{"compound": "Al-for-W substitution at the (114)[1-10] symmetric tilt grain boundary in WSi2 with the C11b structure", "system": "one solute atom per 0.82 nm²", "method": "RPBE", "remark": "not checked against measurements", "minimum segregation energy over all sites, relative to a substitutional site in bulk WSi2 (negative if bound) [eV]": -1.62}